First-principles data

According to r2SCAN+rVV10, Bi3SBr7 [P3m1] has an average Bader charge of Bi of 1.47 e, an average Bader charge of S of -0.81 e and an average Bader charge of Br of -0.51 e. At the r2SCAN+U shifted to the HSE06 gap level, WMnZn2O6 [P2_1/c] shows a refractive index at 589 nm at 50° to the c axis of 2.33, a refractive index n at 17° from [100] (λ = 589 nm) of 2.49 and an index of refraction for b-polarized light (589 nm) of 2.50.